ordered SnS1.25Se0.75 (R3m), Bi(Sn) center (next to 3 S and 3 Se), substituted fraction x = 1/8 by BLYP (remark: doubtful: it includes the strain energy of another functional's geometry) → substitution energy 0.69 eV
TiMo3C2N2 (P-3m1), Se(C) center, substituted fraction x = 1/8 by DFT (PBE) (remark: doubtful: it includes the strain energy of another functional's geometry) → substitution energy 2.46 eV
WMoS3Se (P3m1), Nb(W) center, substituted fraction x = 1/4 by r2SCAN+D3(BJ) → substitution energy -1.01 eV
KSbSe2 (P2/c), Te(Se) center (site 2 of 2), substituted fraction x = 1/16 by DFT (PBE) → substitution energy 0.47 eV